Pb₃Zn₂S₃Te₂ in R3m | BEEF-vdW (remark: doubtful: the cells may differ in a second way, such as a distortion that only some of them made, so their differences needn't come from the stated change) | calculated E_g 0.4 eV
Ac2NSeI in C2/m | mBEEF | calculated E_g 1.6 eV
Cs2CaI2Cl2 in I4/mmm | DFT (PBEsol) | formation energy from the elements -2.0 eV/atom
RbAlPH in P6₃mc | DFT (PBEsol) | atomic volume 21 Å³/atom
GeV₂S₄Se₂ in P3̄m1 | PBEsol+DMFT | largest long-lived d-shell local moment in the paramagnetic state 0.715 μB | max. d-shell μ_inst 1.925 μB | mass enhancement m*/m 1.678
Zn₂CdHgS₄ in P4̄2m | r2SCAN meta-GGA | atomic volume 22 Å³/atom
In₅Al₂As₅P₂ in R3m | DFT (PBEsol) (remark: doubtful: the gap is so narrow that the bands may be inverted) | reciprocal of the direction-averaged inverse hole effective mass 0.067 mₑ
Zr₄CuGa in I422 | PET-OMAD-S (machine-learned potential) (remark: without LO-TO splitting) | ω_max(Γ) 257 cm-1
LaPt in P6₃/mmc | MACE-MPA-0 (machine-learned potential) | atomic volume 27 Å³/atom
T2-MgAl₂C₂ in P3̄m1 | sX-LDA | calculated minimum direct energy gap 3.570 eV
RuCu₅ in R32 | PET-OMAD-S (machine-learned potential) | elastic stiffness coefficient c44 45.15 GPa | isotropic Poisson ratio (VRH) 0.353 | longitudinal sound velocity v_l (polycrystalline) 5.118 km s⁻¹ | transverse wave speed c_T in a polycrystalline solid 2.437 km s⁻¹ | Debye characteristic temperature from elastic data 358.5 K
NiAgIn in F4̄3m | DFT (PBEsol) | bulk resistivity at room temperature 6 uOhm cm
Cd5Hg3Se4Te4 in R3m | r2SCAN meta-GGA | atomic volume 32 Å³/atom
Ba₄PI₂Br₃ in Cm | r²SCAN+D3(BJ)-ATM+SOC (remark: doubtful: it includes the strain energy of another functional's geometry) | energy of mixing ΔE_mix (reference states: Ba₄PI₅ and Ba₄PBr₅, both in space group C2/m) 10.58 meV atom⁻¹
Sr₂Ru₄Ge₂AsP in Amm2, +2% biaxial strain in the (100) plane | HSE06 hybrid DFT | calculated E_g 0.0 eV
BeLiVO₄ in I4̄ | HSE06 hybrid DFT | calculated minimum direct energy gap 5.367 eV
ScSnTe in P4/nmm, -1% biaxial strain in the (001) plane | HSE06 hybrid DFT | density of states within about 0.2 eV of the Fermi energy 0.344 states/eV per atom | strain energy 2.753 meV atom⁻¹ | average in-plane stress (σ_xx + σ_yy)/2 (tensile > 0) -1.787 GPa
PdPtNi₈ in P4/m | EAM (force field) | atomic volume 12 Å³/atom
Zr₂N₂Te in P6₃/mmc, +1% biaxial strain in the (0001) plane | HSE06 hybrid DFT | calculated E_g 0.0 eV
PdZn2 in Fm-3m | r²SCAN+SOC | atomic volume 17 Å³/atom
Pb₂SiGe₂ in Cm | PET-OMat-S (machine-learned potential) | polycrystalline shear modulus in the Voigt-Reuss-Hill approximation 16.54 GPa | E_Hill 43.75 GPa | isotropic Poisson ratio (VRH) 0.322 | longitudinal sound velocity v_l (polycrystalline) 3.103 km s⁻¹ | transverse wave speed c_T in a polycrystalline solid 1.589 km s⁻¹ | Debye characteristic temperature from elastic data 170.9 K
BeCd₃S₃Se in P3m1, at 1 GPa | DFT (PBEsol) | atomic volume 22 Å³/atom
ZrNbTi2N4 in Pmm2 | PET-OMat-S (machine-learned potential) | bulk modulus B 256 GPa
Mg₃HgS₄ in P4̄3m, +3% biaxial strain in the (110) plane, other dimensions held | DFT (PBEsol) | lowest optical-branch frequency at the BZ center (negative for an imaginary mode) 57.48 cm-1 | mean electronic dielectric constant ε_∞ 5.180 | polarization-averaged long-wavelength refractive index 2.276
lead hafnate in R3m, -2.25% biaxial strain in the (0001) plane, other dimensions held | r2SCAN meta-GGA | strain energy 18.82 meV atom⁻¹ | average in-plane stress (σ_xx + σ_yy)/2 (tensile > 0) -9.505 GPa
CdLu₃N in Pm3̄m | DFT (PBEsol) | formation energy from the elements -0.9 eV/atom
Mg6Ga2N in Fm-3m | HSE06 hybrid DFT | calculated E_g 0.0 eV
TiIrAgGa in F4̄3m | r2SCAN meta-GGA | calculated density 11.37 g/cm^3 | avg. NN distance r_NN 2.706 Å | cell length a 6.249 Å | average distance from the Ag site to its 8 nearest neighbors 2.706 Å
Ca2H3Br in P-3m1 | r2SCAN meta-GGA | atomic volume 15 Å³/atom
Zr₂N in R3̄m | DFT-LDA | density of states within about 0.2 eV of the Fermi energy 0.664 states/eV per atom | average Fermi velocity 4.090 10⁵ m/s
BaP in Immm | r2SCAN meta-GGA (remark: without LO-TO splitting) | ω_max(Γ) 424 cm-1
P4SeS in P-1 | DFT-LDA | calculated E_g 0.2 eV